DFT results

Ni2GeO4 (space group Fd-3m), at 16 GPa by r2SCAN -> largest local magnetic moment (spin contribution) 1.662 μ_B [measured: Ni2GeO4 (cubic, Fd-3m) at ambient pressure: ordered moment = 2.2 μB (for Ni, 4.2 K)]